Calculated properties

1. La2PdZn4Si3 (P-4m2): r²SCAN density of states at the Fermi level 0.36 per eV per atom
2. CoNi2B (Cmcm): r²SCAN density of states at the Fermi level 0.68 per eV per atom